Computed values

compound; case; functional; remark; harmonic frequency ω [cm⁻¹]
alpha-cristobalite SiO₂ (101) surface carrying 4.9 × 10¹⁴ single silanols/cm²; "band of the O-H stretch of hydrogen-bonded OH bonded to Si (the higher in wavenumber of 2 such; one mode per cell) at the reacting site after the step O-SiH2I* + H2O → O-SiH2(OH)* + HI (earlier: SiH2I2 binds at O-H and loses I as HI), 1.6 nm² surface cell"; PBEsol; "such values missed their lab check in r2SCAN+rVV10; the product may have lower forms"; 3361
(2×1) Si(001) with H termination everywhere else; gain peak (mostly the symmetric Ge-H stretch of GeH3 bonded to Ge) in the infrared difference spectrum (after less before, reacting groups only, field normal to the surface, 20 cm-1 line width) of the step GeH4(g) → GeH3* + H* (at the two atoms of one dimer (bare Si and bare Ge)), 2.4 nm² surface cell; r2SCAN+rVV10; the product may have lower forms; 2118